First-principles data

According to DFT (PBE), nitrogen substituting for oxygen (NO) (site 3 of 3) in ordered Ge0.25Si0.75O2 (space group Cmmm) (6.25% N doping) has a net spin moment of the cell of 1 μB and a largest spin moment on one atom of 0.296 μB. According to r²SCAN+rVV10, zinc blende Si0.5Ge0.5(110) (H-terminated 7.9 Å slab) has a computed smallest direct gap of 1.455 eV. At the DFT (r2SCAN) level, ordered Sn0.25Ge0.5Si0.25O2 (space group Pmmm) shows a hole mass (harmonic mean over directions) of 1.557 m_e. At the PW91 level, CsAgCl2 (cesium silver chloride) (space group P4/mmm) (remark: doubtful: it includes the strain energy of another functional's geometry) shows an energy of mixing from CsCl and AgCl in the Fm-3m structure of 250.9 meV/atom.